First-principles data

At the PBEsol+DMFT at 600 K with a fixed double counting, paramagnetic level, ScFeC (space group P42/mmc) (double counting: fixed, bands: pbesol, kelvin: 600) shows a DMFT gap in the paramagnetic phase of 0.0 eV, a DMFT mass renormalization of 2.50, a Sommerfeld coefficient γ per formula unit from DMFT of 19.3 mJ/(mol K²), a maximum single-axis long-lived local moment of the paramagnetic phase from DMFT of 1.10 μB and a maximum instantaneous local moment along a single axis (DMFT) of 1.99 μB. According to r²SCAN+DMFT at 600 K with a fixed double counting, paramagnetic, FeCu (space group P4/mmm) (double counting: fixed, kelvin: 600) has a DMFT gap in the paramagnetic phase of 0.0 eV, a maximum single-axis long-lived local moment of the paramagnetic phase from DMFT of 2.07 μB and a maximum instantaneous local moment along a single axis (DMFT) of 2.47 μB.